A sheet of HfSn2SSe5 was studied in DFT (PBE) (remark: doubtful), where its E_vac − E_VBM equals 5.81 eV. Within optB88-vdW, As substituting for Se in MoSeTe (space group P-3m1) (1 in 8) is found to have a calculated E_LUMO − E_HOMO of 0.000 eV.